DFT results

InAsO₃ in R3m
functional: HSE06 with spin-orbit coupling
calculated band gap: 4.29 eV

TiAg₂Te₃ in C2/m
functional: HSE06 with spin-orbit coupling
calculated band gap: 0.58 eV

ZrRh3B in Pm-3m
functional: DFT-r2SCAN
calculated band gap: 0.00 eV

MgAl2SnN4 in I-42m
functional: DD-r²SCANH with spin-orbit coupling
calculated band gap: 4.06 eV

AlY₃Se₆ in Cmc2₁
functional: DFT-HSE06
calculated band gap: 2.62 eV

CrGa₂₀Sc₁₁O₄₈ in P1
functional: DFT-r2SCAN
calculated band gap: 2.59 eV

ZnCaTeS in R3m
functional: DFT-HSE06
calculated band gap: 2.62 eV

Fe₇Mn₆ in P1̄
functional: DFT-r2SCAN
calculated band gap: 0.00 eV

MgCs₂Cl₄ in I4/mmm
functional: PBE0
calculated band gap: 6.94 eV

Y₅Ge₃C in P6₃/mcm
functional: r²SCAN+rVV10
calculated band gap: 0.00 eV

Rh₃Ni₂La in Cmmm
functional: DFT-r2SCAN
calculated band gap: 0.00 eV

LuWN2 in Pnma
functional: DFT-HSE06
calculated band gap: 0.00 eV